Calculations on a Ni9Al2Ge(0001) slab (space group P-3m1, No. 164) (6.1 Å film) with PBEsol yield a mean distance to the nearest neighbour of 2.451 Å, a distance between the film's outermost nuclei of 4.223 Å and a shortest distance between two atoms of 2.442 Å. With rev-vdW-DF2, we obtain for a sheet of SnGeBi4Te8 (space group C2/m, No. 12) (2 layers) a mean distance to the nearest neighbour of 3.060 Å, a height between the outermost atoms of 25.04 Å and a mean spacing of the layers of 13.87 Å. With PBE, we obtain for a TaMo(010) slab (space group Cmmm, No. 65) (7.0 Å film) a mean distance to the nearest neighbour of 2.752 Å, a distance between the film's outermost nuclei of 4.685 Å and a shortest distance between two atoms of 2.738 Å. Calculations on a sheet of NbW2S5Se (space group Cm, No. 8) (2 layers) with PBE+D3(BJ) yield a mean distance to the nearest neighbour of 2.428 Å, a height between the outermost atoms of 9.349 Å and a mean spacing of the layers of 6.021 Å. Calculations on a Ti3AgS3(0001) slab (space group P6_3/mmc, No. 194) (8.9 Å film) with LDA yield a mean distance to the nearest neighbour of 2.341 Å, a distance between the film's outermost nuclei of 8.575 Å and a shortest distance between two atoms of 2.254 Å. With PBE, we obtain for a (11-20) film of PdAu (about 7 Å thick ({110} on the underlying cubic axes), with Pt for the outermost Pd) a mean distance to the nearest neighbour of 2.751 Å, a height between the outermost atoms of 5.818 Å and a distance from a replaced site to the nearest atom of the rest of the film of 2.674 Å. Calculations on the (11-20) surface of AlBN2 (space group P3m1) (12.8 Å film) with PBEsol yield a mean distance to the nearest neighbour of 1.581 Å, a distance between the film's outermost nuclei of 12.22 Å and a shortest distance between two atoms of 1.449 Å. With PBEsol, we obtain for a (110) film of CdO (about 9 Å thick, with Mg for the outermost Cd) a mean distance to the nearest neighbour of 2.044 Å, a height between the outermost atoms of 6.623 Å and a distance from a replaced site to the nearest atom of the rest of the film of 1.930 Å. Calculations on a Zr2PtNi(010) slab (space group P2_1/m, No. 11) (8.4 Å film) with PBE yield a mean distance to the nearest neighbour of 2.613 Å, a distance between the film's outermost nuclei of 6.343 Å and a shortest distance between two atoms of 2.571 Å. With PBEsol, we obtain for the (001) surface of WMo2Si6 (space group C222) (6.6 Å film) a mean distance to the nearest neighbour of 2.518 Å, a distance between the film's outermost nuclei of 4.463 Å and a shortest distance between two atoms of 2.439 Å. Calculations on an AgIn(100) slab (space group C2/m, No. 12) (12.0 Å film) with PBE yield a mean distance to the nearest neighbour of 2.966 Å, a distance between the film's outermost nuclei of 10.49 Å and a shortest distance between two atoms of 2.889 Å. Calculations on a sheet of VNbS4 (space group Pm, No. 6) (1 layer) with PBE+D3(BJ) yield a mean distance to the nearest neighbour of 2.393 Å, a height between the outermost atoms of 3.110 Å, a lattice constant a of 3.241 Å and a lattice constant b of 5.603 Å. Calculations on the (001) surface of LiNiO2 (space group I41/amd) (6.2 Å film) with PBE yield a mean distance to the nearest neighbour of 1.940 Å, a distance between the film's outermost nuclei of 4.696 Å and a shortest distance between two atoms of 1.889 Å. With PBEsol, we obtain for a WC-type NbN(11-20) slab (space group P-6m2, No. 187) (7.3 Å film) a mean distance to the nearest neighbour of 2.130 Å, a distance between the film's outermost nuclei of 5.682 Å and a shortest distance between two atoms of 2.042 Å. Calculations on the (001) surface of ZrGe2 (space group Cmcm) (3.8 Å film) with PBEsol yield a mean distance to the nearest neighbour of 2.600 Å, a distance between the film's outermost nuclei of 2.251 Å and a shortest distance between two atoms of 2.495 Å. With PBEsol, we obtain for a TiTaCN(11-20) slab (space group R3m, No. 160) (9.2 Å film) a mean distance to the nearest neighbour of 2.085 Å, a distance between the film's outermost nuclei of 7.746 Å and a shortest distance between two atoms of 1.994 Å. Calculations on an Ir2NiSi6(100) slab (space group I4/mmm, No. 139) (5.9 Å film) with PBEsol yield a mean distance to the nearest neighbour of 2.339 Å, a distance between the film's outermost nuclei of 3.958 Å and a shortest distance between two atoms of 2.268 Å. Calculations on an InN(10-10) slab (15.5 Å film) with PBE yield a mean distance to the nearest neighbour of 2.143 Å, a distance between the film's outermost nuclei of 13.45 Å and a shortest distance between two atoms of 2.060 Å. With PBEsol, we obtain for the (11-20) surface of wurtzite AlAs (space group P63mc) (10.0 Å film) a mean distance to the nearest neighbour of 2.434 Å, a distance between the film's outermost nuclei of 8.420 Å and a shortest distance between two atoms of 2.402 Å. Calculations on a corundum V2O3(0001) slab (7.1 Å film) with PBEsol (remark: doubtful) yield a mean distance to the nearest neighbour of 1.851 Å, a distance between the film's outermost nuclei of 5.773 Å and a shortest distance between two atoms of 1.741 Å. Calculations on the (010) surface of HfTiN (space group Pmn21) (10.4 Å film) with PBE yield a mean distance to the nearest neighbour of 2.134 Å, a distance between the film's outermost nuclei of 9.348 Å and a shortest distance between two atoms of 2.098 Å. With PBE, we obtain for a HfTiCSi(010) slab (space group Pmc2_1, No. 26) (4.8 Å film) a mean distance to the nearest neighbour of 2.251 Å, a distance between the film's outermost nuclei of 3.777 Å and a shortest distance between two atoms of 2.186 Å. Calculations on the (111) surface of fluorite-type CoSi2 (space group Fm-3m) (12.3 Å film) with PBEsol yield a mean distance to the nearest neighbour of 2.280 Å, a distance between the film's outermost nuclei of 10.47 Å and a shortest distance between two atoms of 2.267 Å. With PBEsol, we obtain for a TiMoSi2(010) slab (space group P-6m2, No. 187) (5.8 Å film) a mean distance to the nearest neighbour of 2.478 Å, a distance between the film's outermost nuclei of 4.363 Å and a shortest distance between two atoms of 2.454 Å. With PBE+D3(BJ), we obtain for a sheet of 3R-NbSe2 (3 layers) a mean distance to the nearest neighbour of 2.593 Å, a height between the outermost atoms of 15.86 Å and a mean spacing of the layers of 6.239 Å. Calculations on a TiSi(010) slab (space group Cmmm, No. 65) (12.3 Å film) with PBEsol yield a mean distance to the nearest neighbour of 2.624 Å, a distance between the film's outermost nuclei of 10.42 Å and a shortest distance between two atoms of 2.623 Å. Calculations on an Au(111) slab (14.1 Å film) with PBEsol yield a mean distance to the nearest neighbour of 2.882 Å, a distance between the film's outermost nuclei of 11.82 Å and a shortest distance between two atoms of 2.880 Å. Calculations on a Ga4P2AsSb(11-20) slab (space group R3m, No. 160) (6.1 Å film) with PBE yield a mean distance to the nearest neighbour of 2.423 Å, a distance between the film's outermost nuclei of 4.996 Å and a shortest distance between two atoms of 2.346 Å. Calculations on a sheet of ReAg2Cl6 (space group R-3, No. 148) (1 layer) with rev-vdW-DF2 yield a mean distance to the nearest neighbour of 2.441 Å, a height between the outermost atoms of 2.768 Å and a lattice constant a of 6.623 Å. With PBE, we obtain for a MoP4(001) slab (space group C2/c, No. 15) (8.2 Å film) a mean distance to the nearest neighbour of 2.237 Å, a distance between the film's outermost nuclei of 6.517 Å and a shortest distance between two atoms of 2.202 Å. Calculations on a TiGeO4(100) slab (space group Pmn2_1, No. 31) (7.3 Å film) with PBEsol yield a mean distance to the nearest neighbour of 1.812 Å, a distance between the film's outermost nuclei of 6.215 Å and a shortest distance between two atoms of 1.761 Å. Calculations on a ferroelectric LiNbO3(11-20) slab (space group R3c, No. 161) (10.4 Å film) with PBE yield a mean distance to the nearest neighbour of 1.884 Å, a distance between the film's outermost nuclei of 9.796 Å and a shortest distance between two atoms of 1.777 Å.